Simulation summary

formula, system, theory, remark, quadrupole coupling C_Q of ¹⁷O [MHz]
reduced-density amorphous InGaZnO₄ (ρ = 5.24 g cm⁻³), "O atom (bonded to 1 In and 2 Ga; 3.71 Å from the defect) at interstitial H (charge +1; as a hydroxyl; nearest metals Zn at 2.5 Å, In at 2.7 Å, Ga at 3.2 Å, Ga at 3.4 Å and Zn at 3.5 Å)", LAK on r2SCAN geometries, such values missed their lab check; a learned potential made the glass, 4.41